r2SCAN on r2SCAN+rVV10 geometries gives a surface Ru atom (bonded to 9 Ru, and to 2 C of the adsorbate; 1.0 Å below the adsorbate-free surface's top heavy atom) beside intact adsorbed 1,3-dimethylimidazol-2-ylidene on O-precovered Ru(0001) (0.25 ML, hcp sites, 2×2) (coverage 0.99 × 10¹⁴ cm⁻²) (remark: a bond of the surface opens) a Bader charge of Ru (ground state) of 0.08 e and a Bader charge of Ru (with the core hole, counting its charge) of -0.22 e.